Calculations on rhombohedral Ba7Ca2Mn3O20V2 (R-3m, No. 166) with r2SCAN+U yield a max. atomic moment of 2.56 Bohr magnetons, a Js of 0.00 T and an energy by which FM order is favored over the best competing order of -18 meV per magnetic atom.

With DFT-r2SCAN, we obtain for rhombohedral AuO2Y (R-3m, No. 166) a cell volume per atom of 16.5 Å3/atom.

With G0W0 from r2SCAN (with r2SCAN's spin-orbit coupling added), we obtain for rhombohedral Se4TeZn5 (R3m, No. 160) a computed minimum direct band gap (G0W0+SOC) of 1.51 eV and a smallest vertical gap minus band gap by single-shot GW including spin-orbit effects of 0.00 eV.

With DFT-r2SCAN, we obtain for the (011) face of orthorhombic H2Ti3 (Immm, No. 71) a γ_surf of 1.87 J/m2.

With DFT-r2SCAN, we obtain for hexagonal GaMgY (P-62m, No. 189) a mass density of 4.50 g/cm³, an energy relative to competing phases of -50 meV/atom, a crystal binding energy relative to isolated atoms of 3.47 eV atom⁻¹ and a total density of states (TDOS) at EF of 0.11 per eV per atom.

Calculations on a Te-site vacancy in tetragonal Cd4Te5Zn (I-4, No. 82) with r2SCAN+rVV10, against HSE06's band edges yield a donor level below the CBM of 0.96 eV and a depth of the defect's deepest level from the nearer band edge of 0.72 eV.

Calculations on tetragonal BaCu2Sb2 (P4/nmm, No. 129) with DFT-r2SCAN yield a total magnetic moment per atom of 0.00 μB per atom.

Calculations on the (11-20) face of hexagonal BSn3Zr5 (P6_3/mcm, No. 193) with DFT-r2SCAN yield a γ_surf of 1.57 J/m2.

With DFT-r2SCAN, we obtain for the (11-20) face of trigonal Hg2Mg7 (P-3m1, No. 164) (remark: on (11−20), O nearest to Mg, H to Hg) an energy barrier for H2O dissociation from the molecularly adsorbed state (r²SCAN) of 0.35 eV and a transition-state (TS) energy for H2O splitting at the r2SCAN level of -0.301 eV.

Calculations on monoclinic B2O5SrZn (C2, No. 5) with DFT-HSE06 yield an E_f of -2.51 eV atom⁻¹.

With DFT-HSE06, we obtain for Y2WO6 (P212121) a computed minimum direct band gap of 5.02 eV.

Calculations on a substitutional Ge impurity at the Cu site in monoclinic Cu2HgIn2S5 (Cm, No. 8) with the study of a defect (r2SCAN, along one configuration coordinate) yield a FWHM of the defect emission band at 300 K of 0.32 eV and a total Huang-Rhys (HR) factor of the defect centre of 10.5.

With r2SCAN+rVV10, we obtain for α-GeSe (Pnma) a mass density of 5.32 g/cm³, an energy relative to competing phases of 29 meV/atom and a crystal binding energy relative to isolated atoms of 3.59 eV atom⁻¹. Measurements on it find a density of 5.6 g/cm³ and a cohesive energy of 642 kJ/mol (heats of formation).

Calculations on monoclinic Bi2La5Sb2 (C2/m, No. 12) with r2SCAN+rVV10 yield a total magnetic moment per atom of 0.00 μB per atom.

With HSE06, on the structure from r2SCAN, of the electrons alone, at long wavelengths, we obtain for Dy3CoO6 (Cmc21) a birefringence of 0.116 and a refractive index of 2.037.

With r2SCAN+U, we obtain for triclinic B7CrFe8Li16O32 (P1, No. 1) a compression modulus of 106 GPa.

Calculations on monoclinic CdTe2Tl2 (P2_1/c, No. 14) with DFT-r2SCAN yield a shear elastic modulus of 7 GPa and a Young's modulus E of 19 GPa.

Calculations on the (10-10) face of hexagonal GeHf3N2 (P6_3/mmc, No. 194) with DFT-r2SCAN yield an E_vac − EF of 2.96 eV.

With optB86b-vdW, we obtain for hexagonal KTl (P6_3/mmc, No. 194) a mass density of 5.33 g/cm³, an energy relative to competing phases of 36 meV/atom and a total density of states (TDOS) at EF of 0.25 per eV per atom.

With DFT-r2SCAN, we obtain for Ag16Hg8Ge7WS32 (P1) a compression modulus of 56 GPa.

Calculations on Cu2InBSe4 (C2) (no spin) with DFT-r2SCAN yield a computed minimum direct band gap of 0.74 eV.

Calculations on the (031) face of orthorhombic HfO3Sn (Amm2, No. 38) with r2SCAN+rVV10 yield a γ_surf of 1.19 J/m2.

With r2SCAN+rVV10, we obtain for monoclinic AsHgSbSn (Cc, No. 9) a total magnetic moment per atom of 0.00 μB per atom.

With DFT-r2SCAN, we obtain for tetragonal Ga2GeMn5 (I4/mmm, No. 139) a cell volume per atom of 14.0 Å3/atom.

With DFT-r2SCAN, we obtain for triclinic Mo6NiTe8 (P1, No. 1) a shear elastic modulus of 26 GPa and a Young's modulus E of 65 GPa.

Calculations on tetragonal LiNbO6W (P-42_1m, No. 113) with DFT-r2SCAN yield an electron polaron level below the CBM of 0.90 eV and an electron self-trapping energy of 0.31 eV.

With DFT-r2SCAN, we obtain for O in an interstitial position in rhombohedral Au12Ba2Pd5 (R-3m, No. 166) a binding energy of a single interstitial O atom of 0.70 eV, a change in cell volume induced by one extra oxygen atom of 6.5 Å³ and a ΔM_tot of the cell on adding one O atom of 0.00 Bohr magnetons.

Calculations on the (110) face of orthorhombic BaCaGa4O8 (Imm2, No. 44) with the study of adsorption in HSE06 (starting from r2SCAN's structures) yield a fluorine adsorption energy calculated with the HSE06 hybrid functional of 0.16 eV.

Calculations on the (010) face of monoclinic Ca2Pt2Sn (C2/c, No. 15) with r2SCAN+rVV10 yield a γ_surf of 1.14 J/m2.

With DFT-r2SCAN, we obtain for orthorhombic Cu3IrLa2 (Pmmn, No. 59) a mass density of 8.73 g/cm³, an energy relative to competing phases of 23 meV/atom, a crystal binding energy relative to isolated atoms of 4.81 eV atom⁻¹ and a total density of states (TDOS) at EF of 0.63 per eV per atom.

Calculations on trigonal LaMg8O32P8Sr3 (P3, No. 143) with PBE0 yield a cell volume per atom of 13.9 Å3/atom.

With DFT-HSE06, we obtain for RuO4 (P-43n) a computed minimum direct band gap of 3.56 eV and a computed energy gap including spin-orbit interaction of 3.56 eV.